According to DFT (PBEsol), Al$_5$In$_2$P$_6$As (space group R3m, #160) ((11$\bar{2}$0) plane strained biaxially by -0.75%) has an average electron effective mass of 0.35 m0.
According to r2SCAN meta-GGA, ordered Mg$_{0.4}$Hg$_{0.6}$Se (space group I$\bar{4}$m2, #119) has an average electron effective mass of 0.08 m0.
At the TASK level, YLuH2O2S2 (space group Pm) shows an average electron effective mass of 1.38 m0.
At the HSE06 hybrid DFT level, ordered Mg$_{0.25}$Cd$_{0.75}$Te (space group P$\bar{4}$m2, #115) (in the unit cell of MgZn$_3$Te$_4$) shows an average electron effective mass of 0.14 m0.
According to SCAN, Al$_4$In$_2$As$_5$Sb (space group P3m1, #156) has an average electron effective mass of 0.07 m0.
According to DFT (PBEsol), a two-dimensional crystal of ScSbSe$_3$ (strained +0.8% along both in-plane axes) has an average electron effective mass of 0.19 m0.
According to HSE06 hybrid DFT, Rb$_3$K$_2$AgSb$_2$ (rubidium potassium silver antimonide) (space group R$\bar{3}$m, #166) has an average electron effective mass of 0.18 m0.
According to rVV10, C$_6$H$_4$N$_2$O$_4$ (space group P2$_1$/c, #14) has an average electron effective mass of 3.05 m0.
According to rVV10, C2H6Cl2SO (space group P21) (remark: doubtful) has an average electron effective mass of 3.38 m0.
According to rVV10, C12H8AgN5O3 (space group C2) has an average electron effective mass of 2.65 m0.
At the rVV10 level, monoclinic CBr4 (space group C2/c) (at 2 GPa) shows an average electron effective mass of 1.84 m0.
According to r²SCAN+D3(BJ), Ca2CoO3Br (space group P4/nmm) has an average electron effective mass of 0.47 m0.
According to r2SCAN meta-GGA, ScIn$_3$AlN$_5$ (scandium indium aluminum nitride) (space group Imm2, #44) has an average electron effective mass of 0.16 m0.
According to r2SCAN meta-GGA, Cu$_4$Mg$_2$SiGeS$_6$Se$_2$ (space group Cm, #8) (at a pressure of 5 GPa) has an average electron effective mass of 0.33 m0.
At the r2SCAN meta-GGA level, PbBeZn$_2$S$_4$ (lead beryllium zinc sulfide) (space group P3m1, #156) shows an average electron effective mass of 1.17 m0.
At the r2SCAN meta-GGA level, Li$_4$CdN$_2$ (lithium cadmium nitride) (space group C2/m, #12) ((0001) plane strained biaxially by -2.4%) (remark: doubtful) shows an average electron effective mass of 0.61 m0.